Formula & Case & Functional & Remark & EIS − [E(neutral passivated site) + E(H2O, gas)] [eV] & Energy at the top of the reaction barrier, taking the isolated uncharged passivated site plus H2O in vacuum as zero [eV] & Relative energy of the final state (zero = neutral passivated site alone + H2O gas) [eV] \\
\hline
threefold-coordinated Si atom (C_3≡Si•) near the interface of SiO2 on polar 4H-SiC faces & 0.8 Å into the 4H-SiC from interface 1, the Si face, (0001), of 4H-SiC against SiO2, total charge 0, reaction: Si-H + H2O → Si-OH + H2 & r2SCAN & one path at one site in one model; not checked against measurements & -0.41 & 1.51 & -0.49 \\